Simulation summary

formula, space group, system, theory, remark, result
GaIn₃P₂As₂, "Pmm2, No. 25", "neutral vacancy on the arsenic sublattice (next to 4 In), 32-atom cell", DFT (PBE), "doubtful: the moment doesn't fit the electron count, so bands are partly filled on this k-mesh", computed gap between the highest occupied and lowest unoccupied levels 0.000 eV
Mo₃W, "R3̄m, No. 166", "neutral vacancy on the molybdenum sublattice, 32-atom cell, W-rich", DFT (PBEsol), -, defect formation enthalpy ΔHf 3.0 eV
Zn₂STe(112̄0), "R3m, No. 160", 4.0 Å film, PBE0@PBE, -, computed smallest direct gap 4.359 eV
Sb₆SSe₂Te₆, "Cm, No. 8", -, PBE+D3(BJ), doubtful: the gap is so narrow that the bands may be inverted, effective mass of electrons 0.19 m0